Simulation summary

crystal & space group & system & method & remark & defect formation energy [eV] \\
\hline
InGaNAs & Pmm2 & neutral Ga interstitial, 32-atom cell, from the pure elements & vdW-DF-cx & doubtful: it includes the strain energy of another functional's geometry & 1.42 \\
IrCo2Ni3Si6 & Pmm2 & neutral Ni vacancy (site 1 of 3), 48-atom cell, from the pure elements & DFT (r2SCAN) & - & 1.35 \\
Ga6P2AsSb3 & P3m1 & neutral Sb-on-P antisite (site 1 of 2), 36-atom cell, from the pure elements & DFT (PBEsol) & - & 0.34 \\
La2Al2Ge & Cmcm & neutral Ge interstitial, 30-atom cell, from the pure elements & r²SCAN+D3(BJ) & doubtful: it includes the strain energy of another functional's geometry & 1.67 \\
tetragonal WFePd$_6$ & P4/mmm & neutral vacancy on the W sublattice (V$_\text{W}$), 32-atom supercell, referenced to the pure elements & hybrid DFT (HSE06) & doubtful: it includes the strain energy of another functional's geometry & -1.10 \\
trigonal Ir$_2$HgO$_6$ & P$\bar{3}$1m & neutral Hg-on-Ir antisite defect (Hg$_\text{Ir}$), 27-atom supercell, referenced to the pure elements & DFT (PBEsol) & doubtful & 3.16 \\
W5Mo3 & R32 & neutral N interstitial, 32-atom cell, W-rich & MACE-MPA-0 (machine-learned potential) & - & 0.14 \\
monoclinic Ta$_4$WC$_2$N$_3$ & Cm & neutral vacancy on the N sublattice (V$_\text{N}$) (site 2 of 3), 30-atom supercell, referenced to the pure elements & DFT (r2SCAN) & - & 3.97 \\